DFT results

Within PBE0-D3(BJ)//ωB97X-D3(BJ), the gas-phase bond fission of MnI2 yielding MnI + I (remark: not checked against measurements) is found to have a bond dissociation energy at 0 K of 3.25 eV.